Simulation summary

## PtRuO₄ [#65], biaxial ε_∥ = +1.2%, (001) plane
PBEsol+DMFT results
largest paramagnetic-state d-shell local moment at long times: 1.370 Bohr magnetons
largest equal-time local magnetic moment of any d shell: 1.903 Bohr magnetons

## Ga₃InBa [#119]
PET-MAD-S 1.6 (machine-learned potential) results
bulk modulus K: 46 GPa

## SnCd₂Cs₄Si [#38]
r2SCAN meta-GGA results
formation energy: -0.19 eV/atom

## BiY₄AsO₄ [#65]
MACE-MPA-0 (machine-learned potential) results
Hill-averaged shear modulus G_H: 30.50 GPa
E_Hill: 81.94 GPa
highest Γ-point phonon frequency of the simulation cell: 582.5 cm-1
Voigt-Reuss-Hill Poisson ratio ν_VRH: 0.343
polycrystalline P-wave velocity: 4.626 km s⁻¹
S-wave velocity of the polycrystalline material: 2.260 km s⁻¹